Q: What does HSE06 ΔSCF on r2SCAN+rVV10 geometries give for a C atom (bonded to 3 H and N; C-N 1.43 Å) of intact adsorbed Ta(NMe2)5 on bare monoclinic HfO2(-111) (coverage 0.76 per nm²) (remark: not checked against measurements; partly dissociated, with a bond stretched by over 18%)?
A: The core-level C 1s binding-energy shift (relative to C bonded to 3 H and N in gaseous Ta(NMe2)5) is 0.24 eV.

Task: estimate the PBEsol ΔSCF on r2SCAN+rVV10 geometries result for a C atom (in C6H14NSi; bonded to 3 H and C; one of 2 alike) of reacted SiH3(NiPr2) (split into C6H14NSi (on N and Si), H (on Si) and 2 × H (on N)) on beta-Si3N4 (0001) (clean surface) (coverage 0.67 × 10¹⁴ cm⁻²) (remark: not checked against measurements; the surface is metastable, as it has a lower form; other products may be lower).
Answer: core-level C 1s binding-energy shift (relative to C bonded to 3 H and C in gaseous SiH3(NiPr2)) -0.25 eV

Q: What does r2SCAN ΔSCF on r2SCAN+rVV10 geometries give for a C atom (bonded to 2 Si and 3 Ti of the surface) of reacted CF (split into C (on Si and Ti) and F (on Ti)) on clean C54 TiSi2(001) surface (coverage 0.64 × 10¹⁴ cm⁻²) (remark: not checked against measurements; the thin slab distorts; the surface is metastable, as it has a lower form; other products may be lower)?
A: The core-level C 1s binding-energy shift (relative to C bonded to 4 H in gaseous CH4, after adding the adsorbate-free surface's work function) is -4.44 eV, the initial-state part of the C 1s shift (relative to C bonded to 4 H in gaseous CH4, after adding the adsorbate-free surface's work function) is 0.51 eV and the final-state (screening) part of the C 1s shift (relative to C bonded to 4 H in gaseous CH4, after adding the adsorbate-free surface's work function) is -4.95 eV.

Task: estimate the HSE06 ΔSCF on r2SCAN+rVV10 geometries result for a C atom (in a molecule with no bond to the surface; bonded to 2 H, O and C; one of 3 alike) of intact adsorbed B(OEt)3 on α-cristobalite SiO2(101) with 4.9 single silanols per nm² (coverage 0.61 per nm²) (remark: not checked against measurements).
Answer: core-level C 1s binding-energy shift (relative to C bonded to 2 H, O and C in gaseous B(OEt)3) 0.45 eV